DFT results

PW91 gives the zirconium titanium silicide ZrTiSi2 in Pmn2_1 an E_form of -0.8 eV/atom.